Simulation summary

compound & symmetry & system & functional & remark & result \\
\hline
bixbyite In2O3 & Ia-3 & P on O's site, charge +3, P relaxed off the site, like an interstitial beside a vacancy, no free-carrier scattering, 1e20 defects/cm³ & r2SCAN + T-matrix and Boltzmann transport & this method missed its lab check on dopants that give free carriers & mean phonon-defect scattering rate at 0.5 THz (mass perturbation only) 0.00026 ns⁻¹; mean phonon-defect scattering rate at 1 THz (mass perturbation only) 0.0041 ns⁻¹; mean phonon-defect scattering rate at 1.5 THz (mass perturbation only) 0.020 ns⁻¹; mean phonon-defect scattering rate at 2 THz (mass perturbation only) 0.065 ns⁻¹; mean phonon-defect scattering rate at 3 THz (mass perturbation only) 0.24 ns⁻¹; mean phonon-defect scattering rate at 4 THz (mass perturbation only) 0.32 ns⁻¹ \\
B3 AlSb & - & Ti_Al center, 1 × 10^20 defects per cm^3, each with charge -1 and 2 unpaired electrons, no phonon scattering by free carriers & r2SCAN + T-matrix and Boltzmann transport & this method missed its lab check on dopants that give free carriers; leaves out scattering by the defect's spin or reorientation & mean phonon-defect scattering rate at 0.5 THz (mass perturbation only) 0.0020 ns⁻¹; mean phonon-defect scattering rate at 1 THz (mass perturbation only) 0.043 ns⁻¹; mean phonon-defect scattering rate at 1.5 THz (mass perturbation only) 0.53 ns⁻¹; mean phonon-defect scattering rate at 2 THz (mass perturbation only) 2.5 ns⁻¹; mean phonon-defect scattering rate at 3 THz (mass perturbation only) 2.0 ns⁻¹ \\
4H-SiC & P63mc, hexagonal & Mn substitutional on C, 4H, C(k) site, q = +1, 2 unpaired electrons, off-center Mn resembling an interstitial-vacancy pair, phonon-carrier scattering neglected, defect concentration 1×10²⁰ cm⁻³ & HSE06 (partly with r2SCAN force constants) + T-matrix and Boltzmann transport & the same calculation in r2SCAN missed its lab check on dopants that give free carriers; leaves out scattering by the defect's spin or reorientation; from a small supercell, whose images affect the defect strongly & mean phonon-defect scattering rate at 2 THz (mass perturbation only) 0.18 ns⁻¹; mean phonon-defect scattering rate at 3 THz (mass perturbation only) 1.1 ns⁻¹; mean phonon-defect scattering rate at 4 THz (mass perturbation only) 4.5 ns⁻¹; mean phonon-defect scattering rate at 6 THz (mass perturbation only) 57 ns⁻¹; mean phonon-defect scattering rate at 8 THz (mass perturbation only) 120 ns⁻¹; mean phonon-defect scattering rate at 12 THz (mass perturbation only) 48 ns⁻¹ \\
ZnInGaO4 & R3m & Mg_Zn center, modeled as ordered, uncharged defects at 1E20/cm³ & r2SCAN + T-matrix and Boltzmann transport & this method missed its lab check; the real, disordered material conducts heat much less well & mean phonon-defect scattering rate at 1.5 THz (mass perturbation only) 0.19 ns⁻¹ \\
β-Si3N4 & P63/m & Rh on Si's site, charge +1, no free-carrier scattering, 1e20 defects/cm³ & HSE06 (partly with r2SCAN force constants) + T-matrix and Boltzmann transport & the same calculation in r2SCAN missed its lab check on dopants that give free carriers; this method makes the pure crystal's conductivity far too high & mean phonon-defect scattering rate at 2 THz (mass perturbation only) 1.1 ns⁻¹; mean phonon-defect scattering rate at 3 THz (mass perturbation only) 10 ns⁻¹; mean phonon-defect scattering rate at 4 THz (mass perturbation only) 38 ns⁻¹; mean phonon-defect scattering rate at 6 THz (mass perturbation only) 180 ns⁻¹; mean phonon-defect scattering rate at 8 THz (mass perturbation only) 90 ns⁻¹; mean phonon-defect scattering rate at 12 THz (mass perturbation only) 63 ns⁻¹ \\
alpha-Ga2O3 & - & N_O center, defect charge +5, off-center N resembling an interstitial next to a vacancy, scattering by free carriers excluded, 1e20 defects per cm³ & HSE06 (partly with r2SCAN force constants) + T-matrix and Boltzmann transport & the same calculation in r2SCAN missed its lab check on dopants that give free carriers & mean phonon-defect scattering rate at 1.5 THz (mass perturbation only) 0.00018 ns⁻¹; mean phonon-defect scattering rate at 2 THz (mass perturbation only) 0.00053 ns⁻¹; mean phonon-defect scattering rate at 3 THz (mass perturbation only) 0.0023 ns⁻¹; mean phonon-defect scattering rate at 4 THz (mass perturbation only) 0.0050 ns⁻¹; mean phonon-defect scattering rate at 6 THz (mass perturbation only) 0.0042 ns⁻¹; mean phonon-defect scattering rate at 8 THz (mass perturbation only) 0.13 ns⁻¹ \\
wurtzite GaN & P63mc & Pb on Ga's site, charge -1, no free-carrier scattering, 1e20 defects/cm³ & HSE06 (partly with r2SCAN force constants) + T-matrix and Boltzmann transport & the same calculation in r2SCAN missed its lab check on dopants that give free carriers & mean phonon-defect scattering rate at 1 THz (mass perturbation only) 0.20 ns⁻¹; mean phonon-defect scattering rate at 1.5 THz (mass perturbation only) 1.3 ns⁻¹; mean phonon-defect scattering rate at 2 THz (mass perturbation only) 6.0 ns⁻¹; mean phonon-defect scattering rate at 3 THz (mass perturbation only) 130 ns⁻¹; mean phonon-defect scattering rate at 4 THz (mass perturbation only) 78 ns⁻¹; mean phonon-defect scattering rate at 6 THz (mass perturbation only) 35 ns⁻¹ \\